Simulation summary

crystal; case; theory; remark; result
bare Si(001) slab with the (2×1) reconstruction; "band of the antisymmetric deformation of SiH3 bonded to C (mixed with the umbrella of SiH3 bonded to C; 2 modes per cell) at the reacting site after the step SiH4(g) → SiH3* + H* (at the two atoms of one dimer (bare Si and bare C)), cell area 2.4 nm²"; DFT (PBEsol); the product may have lower forms; ω_harm (intensity-weighted mean) 1863 cm⁻¹
amorphous SiO2 with 4.1 OH per nm²; "band of the Si-C stretch of CH3 bonded to Si (mixed with the motion of the slab's own bonds; one mode per cell) at the reacting site after the step O-H* + SiMe3Cl → O-SiMe3* + HCl, 1.5 nm² cell"; rev-vdW-DF2; "such values missed their lab check in r2SCAN+rVV10; one small patch, and a learned potential made the glass; the product may have lower forms; less sure, as it couples to atoms that were held"; harmonic vibrational frequency 684 cm⁻¹